Computed values

| crystal | space group | method | Eg (r2SCAN, no SOC) [eV] |
|---|---|---|---|
| NaLiHfO3 | C2/c | r2SCAN | 5.06 |
| C24H22FeN4O2 | #2 | r2SCAN | 2.81 |
| Cu2SiSe3 | #36 | r2SCAN | 0.91 |
| FrPb(CO3)F | #187 | r2SCAN | 3.87 |
| Cu3I2Cl | #44 | r2SCAN | 1.39 |
| BaSrBiNbO6 | #16 | r2SCAN | 2.65 |
| PtBe5 | #216 | r2SCAN | 0.12 |
| RbAg3Zn4F12 | Im-3 | r2SCAN | 2.29 |